First-principles data

According to r2SCAN+rVV10, monoclinic (P21/c) ZrO2 with Ti on 12.5% of the cation sites (clamped to the polar phase's (001) plane at 0% biaxial strain, in its own lowest orientation, one quasi-random Zr28Ti4O64 cell) has a CN_eff(Ti) of 6.0, an average bond length of Ti of 2.019 Å, a CN_eff(Zr) of 6.7, an average bond length of Zr of 2.138 Å, a CN_eff(O) of 3.4 and an average bond length of O of 2.122 Å.
According to GGA-PBEsol, one adsorbed Ru atom at an A-type step (square, {100}-like step face) on Ru(0001) (remark: the same calculation in r2SCAN+rVV10 missed its lab check on metal adatoms) has an E_ads(step foot) relative to the gas-phase atom (negative = exothermic) of -7.396 eV.
At the rev-vdW-DF2 level, Rh7B3 in P6_3mc (remark: not checked against measurements) shows a temperature-dependent free energy of formation evaluated at 200 °C in the harmonic approximation of -0.266 eV/atom, a temperature-dependent free energy of formation evaluated at 300 °C in the harmonic approximation of -0.271 eV/atom and a temperature-dependent free energy of formation evaluated at 400 °C in the harmonic approximation of -0.276 eV/atom.
At the B2GP-PLYP-D3(BJ)//ωB97X-D3(BJ) level, the gas-phase dissociative ionization e⁻ + Zr(SiH3)(OMe)3 → Zr(SiH3)(OMe)2⁺ + OCH3 + 2 e⁻ (remark: not checked against measurements) shows a 0 K thermochemical threshold energy of 11.27 eV.
According to RPBE on r2SCAN geometries, the recoil ejection of Al from the surface of bare α-Al2O3(0001) (kick along the outward normal to the Al atom, which has 3 Al-O bonds to the surface and is outermost, 1.37 nm² cell at 0 K) (remark: not checked against measurements) has a vertical dissociation energy for removing a neutral aluminum atom at fixed geometry of 13.05 eV.
At the PBEsol ΔSCF on r2SCAN geometries level, N on O's site in alpha-quartz SiO2 in P3221 (charge -1, atom: Si with 1 N at 1.62 Å and 3 O at 1.65 to 1.66 Å, 1.6 Å from the defect) (remark: such values missed their lab check; the frozen core may make Si's shifts 10 to 20% too large) shows a Si 2p core-electron binding energy shift (ΔCEBE) relative to the pristine lattice of -2.37 eV.
At the ωB97M-V/SMD//B3LYP-D4 level, the aqueous cleavage of the Ge-F bond of Ge(OH)3-F by H3PO4 (3 further explicit waters, etchant at 1 mol/L, associative path) (remark: this method missed its lab check) shows a gas-phase electronic contribution to the activation free energy at 25 °C of -141.5 kJ mol⁻¹, an implicit solvation contribution to the free energy barrier at 25 °C of 114.6 kJ mol⁻¹, a ΔZPE‡ at 25 °C of 6.2 kJ mol⁻¹, a thermal enthalpy contribution to ΔG‡ at 25 °C of -6.3 kJ mol⁻¹ and an entropic contribution (−TΔS‡) to the Gibbs free energy of activation at 25 °C of 67.7 kJ mol⁻¹.
According to r2SCAN+rVV10, monoclinic P21/c Hf0.5Zr0.5O2 doped with 12.5% Ce on the cation sites (no applied stress, one SQS realization with cell contents Hf14Zr14Ce4O64) has a smallest of the three pseudocubic lattice parameters of 5.174 Å, an intermediate pseudocubic lattice constant of 5.244 Å and a longest pseudocubic lattice constant of 5.331 Å.
According to HSE06 ΔSCF, a Si atom (bonded to 4 O at 1.58 to 1.61 Å; 5.9 Å into the amorphous SiO2 from the interface) (the lower in binding energy of 2 such) in a stack of amorphous SiO2 with an orthorhombic HfO2(100) overlayer (remark: atoms' shifts narrowly missed their lab check; one small model of the interface; the frozen core made Si's shifts 12% too large in test molecules) has a Si 2p chemical shift from the average binding energy in the bulk-like region of the amorphous SiO2 of -0.19 eV.
According to PBEsol on rescaled r2SCAN geometries, a freestanding 3.1-nm-thick (111)-oriented thin film of copper in Fm-3m (15 layers of atoms, upper face decorated with ordered hydrogen adatoms at an areal density of 9 nm⁻²) (remark: not checked against measurements) has an energy of adsorption per hydrogen atom from 1/2 H2, negative when bound, neglecting zero-point vibrations of -0.38 eV.
According to r2SCAN-D4//ωB97X-D3(BJ), the reactant complex of the gas-phase protolysis Pt(acac)2 + HCOOH → Pt(HCOO)(acac) + Hacac (singlet; Hacac: acetylacetone (enol), acac: acetylacetonate) (remark: not checked against measurements) has a relative enthalpy at 298 K (vs. separated reactants) of -37.9 kJ mol⁻¹.
At the HSE06 (partly with r2SCAN force constants) + T-matrix and Boltzmann transport level, Ti_{Al} in zinc-blende aluminum arsenide (1×10²⁰ cm⁻³ of defects in the +1 charge state, neglecting phonon-carrier scattering) (remark: the same calculation in r2SCAN missed its lab check on dopants that give free carriers) shows a LTC at 300 K with the defect modelled solely by its mass difference ΔM of 84.6 W/mK.